First-principles data

[DFT-PBEsol] Al3GaAsSb3 in No. 156: volume = 27.7 Å3/atom
[HSEsol] Sn2VSe5S in Cm: maximum local spin moment = 1.425 μB
[DFT (LDA)] In2AuSrGe in No. 107 (remark: doubtful: it includes the strain energy of another functional's geometry): ΔEf = -0.52 eV/atom
[DFT-PBEsol] WTi8 in I4/mmm: ΔEf = 0.07 eV/atom
[PET-MAD-S 1.6 (machine-learned potential)] SnInCu in No. 216, [100] axis strained uniaxially by -1%: strain-induced change in total energy = 0.456 meV atom⁻¹, uniaxial tensile stress (negative in compression) = -0.642 GPa
[SOGGA] TiAl3-type Pd3In in I4/mmm, +3.6% shear strain between [100] and [001]: electronic DOS in a window of about ±0.2 eV centered on the Fermi energy = 0.452 states/eV per atom, Fermi-surface average of vF = 5.771 10⁵ m/s, strain-induced change in total energy = 6.049 meV atom⁻¹, shear stress σs = 3.450 GPa
[MACE-MPA-0 (machine-learned potential)] Co2NpSi2 in No. 139 (remark: not the ground state): ΔEf = -0.50 eV/atom
[SevenNet-l3i5 (machine-learned potential)] BaAgAlGa2 in Imm2: volume = 23.4 Å3/atom
[vdW-DF3-opt2] BiSeBr in No. 186: volume = 31.4 Å3/atom
[DFT-PBEsol] ZnPdCo2Sc4 in No. 166, spin-paired calculation: volume = 16.1 Å3/atom
[DFT (r2SCAN)] ZnNi4Pt in No. 65, ferromagnetic (001) planes stacked antiferromagnetically: electronic DOS in a window of about ±0.2 eV centered on the Fermi energy = 1.512 states/eV per atom, maximum local spin moment = 0.000 μB
[PET-OMAD-S (machine-learned potential)] Sr2STe in P4/nmm: volume = 35.3 Å3/atom
[DFT-PBEsol] SnTl2Cl6 in No. 225, (001) in-plane biaxial strain of +1.5%, no out-of-plane cell relaxation: average nearest-neighbor distance = 2.681 Å, shortest Cl nearest-neighbour distance = 2.439 Å, maximum first-shell bond length around chlorine = 2.446 Å
[PET-MAD-S 1.6 (machine-learned potential)] Hg2Zn2SSe3 in No. 156: lowest zone-centre optic mode frequency (negative when imaginary) = 23.61 cm⁻¹
[Tersoff (force field)] Ge3Si in P21/m, -2% biaxial strain in the (001) plane (remark: without LO-TO splitting): highest Γ-point phonon frequency = 516 cm⁻¹
[MVS] W2Zr2N3 in No. 12, [100] axis strained uniaxially by +1.6%: electronic DOS in a window of about ±0.2 eV centered on the Fermi energy = 0.233 states/eV per atom